Within r2SCAN, orthorhombic ordered Ba0.5Sr0.5Ga3Al0.5In0.5 in Imm2, orthorhombic is found to have a longest In–neighbour distance in the first coordination sphere of 2.795 angstrom.

monoclinic In2ZrSe3 in P21/m, monoclinic (biaxially strained by -2.4% in the (010) plane) was studied in r2SCAN+rVV10, where its longest In–neighbour distance in the first coordination sphere equals 3.414 angstrom and its strain component in the direction normal to (010) equals 0.846 %.

InGaO3 in Cmc21 (+1% biaxial strain in the (010) plane) was studied in HSE06+D3, where its longest In–neighbour distance in the first coordination sphere equals 2.257 angstrom and its strain component in the direction normal to (010) equals -0.798 %.

orthorhombic IrIn2 in Fddd, orthorhombic (ε_[100] = -2.25%, uniaxial) was studied in r2SCAN (remark: doubtful: the result may have an error that comes from the set-up or the analysis), where its longest In–neighbour distance in the first coordination sphere equals 3.160 angstrom.

orthorhombic ordered In2Se0.5S0.5 in Amm2, orthorhombic (biaxially strained by +1% in the (001) plane) was studied in r2SCAN, where its longest In–neighbour distance in the first coordination sphere equals 3.190 angstrom and its strain component in the direction normal to (001) equals -0.695 %.

orthorhombic EuZnIn in Imm2, orthorhombic (biaxially strained by -0.8% in the (001) plane) was studied in PBEsol, where its longest In–neighbour distance in the first coordination sphere equals 3.372 angstrom and its strain component in the direction normal to (001) equals 0.673 %.

Within HSE06, In2Al2PAs3 in Cmm2 (+1.5% biaxial strain in the (001) plane) is found to have a longest In–neighbour distance in the first coordination sphere of 2.623 angstrom and a strain component in the direction normal to (001) of -1.561 %.

orthorhombic ordered In0.5Al0.5P0.5As0.5 in Pmm2, orthorhombic (ε_[001] = +1.5%, uniaxial) was studied in PBEsol, where its longest In–neighbour distance in the first coordination sphere equals 2.605 angstrom and its ⟨ε⊥⟩ equals -0.507 %.